Pt5Mn (No. 123) | MACE-MPA-0 (machine-learned potential) (remark: not the ground state) | modulus of rigidity (Hill average) 63.93 GPa | Hill-averaged Young's modulus 175.7 GPa | C11 333.6 GPa | C12 150.8 GPa | C13 204.7 GPa | C33 304.6 GPa
Al4Pt (No. 139) | PET-OMAD-S (machine-learned potential) | modulus of rigidity (Hill average) 41.30 GPa | Hill-averaged Young's modulus 109.0 GPa | C11 144.2 GPa | C12 79.51 GPa | C13 70.88 GPa | C33 179.0 GPa
MgSe (No. 59) | PET-OMAD-S (machine-learned potential) | modulus of rigidity (Hill average) 10.34 GPa | Hill-averaged Young's modulus 27.90 GPa | VRH Poisson's ratio 0.349 | longitudinal wave speed c_L in a polycrystal 3.826 km/s | v_t (polycrystal) 1.842 km/s | Debye characteristic temperature from elastic data 202.7 K
NbAlCaSrO6 (No. 216) | PBEsol | modulus of rigidity (Hill average) 108.8 GPa | Hill-averaged Young's modulus 272.3 GPa | largest normal-mode wavenumber at the simulation cell's Brillouin-zone center 864.7 cm^-1 | VRH Poisson's ratio 0.251 | longitudinal wave speed c_L in a polycrystal 8.112 km/s | v_t (polycrystal) 4.676 km/s
InBiPb2S5 (No. 36) | PET-MAD-S 1.6 (machine-learned potential) (remark: doubtful: it relaxed to a cell whose proportions differ from the given one's by over 8%) | modulus of rigidity (Hill average) 12.63 GPa | Hill-averaged Young's modulus 32.66 GPa | VRH Poisson's ratio 0.293 | longitudinal wave speed c_L in a polycrystal 2.594 km/s | v_t (polycrystal) 1.403 km/s | Debye characteristic temperature from elastic data 157.7 K
Hg2Mg4Te5S (No. 1) | PET-OMAD-S (machine-learned potential) | modulus of rigidity (Hill average) 11.06 GPa | Hill-averaged Young's modulus 30.23 GPa | largest normal-mode wavenumber at the simulation cell's Brillouin-zone center 318.2 cm^-1 | mixing energy relative to Mg2HgTe3 and Mg2HgS3 in the Cc structure 26.57 meV/atom | VRH Poisson's ratio 0.367 | longitudinal wave speed c_L in a polycrystal 3.216 km/s
Ag3SbS2Te2 (No. 5) | PBEsol | modulus of rigidity (Hill average) 11.00 GPa | Hill-averaged Young's modulus 29.76 GPa | largest normal-mode wavenumber at the simulation cell's Brillouin-zone center 304.4 cm^-1 | VRH Poisson's ratio 0.353 | longitudinal wave speed c_L in a polycrystal 2.868 km/s | v_t (polycrystal) 1.366 km/s
Sc3AlO6 (No. 146) | MACE-MPA-0 (machine-learned potential) | modulus of rigidity (Hill average) 89.81 GPa | Hill-averaged Young's modulus 230.6 GPa | C11 320.6 GPa | C12 142.5 GPa | C13 104.2 GPa | C33 270.3 GPa